DFT results

According to HSE06 on r²SCAN geometries, an O atom (neighbours In at 2.06 Å (which has 5 O), In at 2.08 Å (4 O), In at 2.11 Å (5 O); 2.64 Å from the defect) at interstitial H (charge -1; as H on metal; nearest metals In at 1.9 Å, In at 2.2 Å, In at 2.6 Å, In at 3.2 Å and In at 3.3 Å) in amorphous In-Ga-Zn oxide (In:Ga:Zn = 10:1:1) (remark: such values missed their lab check; a learned potential made the glass; usually not the lowest form at this charge) has a C_Q (e²qQ/h) of ¹⁷O of 5.80 MHz and an electric field gradient asymmetry parameter of 0.71.
According to LAK on r²SCAN geometries, an O atom (bonded to 2 Ga and 1 Zn; 2.93 Å from the defect) at an O vacancy (charge +2; the missing O was bonded to 1 In, 1 Ga and 2 Zn; nearest metals Ga at 2.2 Å, In at 2.4 Å, Zn at 2.7 Å, Zn at 2.9 Å and Ga at 3.3 Å) in amorphous InGaZnO4 (cooled at 270 K/ps) (remark: such values missed their lab check; a learned potential made the glass) has a C_Q (e²qQ/h) of ¹⁷O of 5.00 MHz.
According to HSE06 on r²SCAN geometries, an O atom (bonded to 1 In, 1 Ga and 1 Zn; to 1 In, 1 Ga and 2 Zn without the defect; 1.88 Å from the defect) at interstitial H (charge -1; as a hydroxyl; nearest metals In at 2.5 Å, In at 2.6 Å, In at 2.8 Å, Zn at 2.8 Å and Ga at 3.0 Å) in amorphous InGaZnO_x (In/Ga/Zn molar ratio 1/1/2) (remark: such values missed their lab check; a learned potential made the glass; metals trap two of the electrons, and in HSE06 such forms are almost never as stable as charge +1; includes a lasting rearrangement of the glass) has a C_Q (e²qQ/h) of ¹⁷O of 3.72 MHz.
According to r²SCAN, an O atom (bonded to 3 In and 1 Ga; 2.80 Å from the defect) at interstitial H (charge -1; as a hydroxyl; nearest metals Ga at 2.3 Å, In at 2.4 Å, In at 2.6 Å, Zn at 2.7 Å and In at 2.9 Å) in amorphous In-Ga-Zn oxide (In:Ga:Zn = 2:1:2) (remark: such values missed their lab check; a learned potential made the glass; metals trap two of the electrons, and in HSE06 such forms are almost never as stable as charge +1) has a C_Q (e²qQ/h) of ¹⁷O of -2.63 MHz and an electric field gradient asymmetry parameter of 0.59.
According to r²SCAN, an O atom (bonded to 1 In, 1 Ga and 1 Zn; 3.18 Å from the defect) at interstitial H (charge +1; as a hydroxyl; nearest metals Ga at 2.3 Å, Zn at 2.4 Å, Ga at 2.8 Å, In at 3.1 Å and Zn at 3.2 Å) in amorphous In-Ga-Zn oxide (In:Ga:Zn = 4:2:3) (remark: such values missed their lab check; a learned potential made the glass) has a C_Q (e²qQ/h) of ¹⁷O of 4.41 MHz and an electric field gradient asymmetry parameter of 0.75.
At the r²SCAN level, an O atom (bonded to 1 In and 3 Zn; 2.72 Å from the defect) at an O vacancy holding one H (charge +1; as H on metal; the missing O was bonded to 1 In and 3 Zn; nearest metals Zn at 1.8 Å, In at 2.1 Å, Zn at 2.4 Å, Zn at 2.4 Å and In at 3.6 Å) in amorphous InGaZnO_x (In/Ga/Zn molar ratio 5/1/6) (remark: such values missed their lab check; a learned potential made the glass; the sign means little, as η is near 1) shows a C_Q (e²qQ/h) of ¹⁷O of -3.86 MHz and an electric field gradient asymmetry parameter of 0.99.
At the HSE06 on r²SCAN geometries level, an O atom (bonded to 2 In and 2 Ga; 3.70 Å from the defect) at an O vacancy (charge +2; the missing O was bonded to 1 In and 2 Ga; nearest metals Ga at 2.1 Å, In at 2.1 Å, Ga at 2.2 Å, Ga at 2.6 Å and Ga at 3.4 Å) in amorphous In-Ga oxide (In:Ga = 1:2) (remark: such values missed their lab check; a learned potential made the glass; includes a lasting rearrangement of the glass; the sign means little, as η is near 1) shows a C_Q (e²qQ/h) of ¹⁷O of -1.55 MHz.
According to HSE06 on r²SCAN geometries, an O atom (bonded to 3 In and 1 Ga at 1.96 to 2.31 Å) in amorphous InGaZnO_x (In/Ga/Zn molar ratio 2/2/1) (undefected host, quenched structure no. 1) (remark: such values missed their lab check; a learned potential made the glass) has a C_Q (e²qQ/h) of ¹⁷O of -2.23 MHz.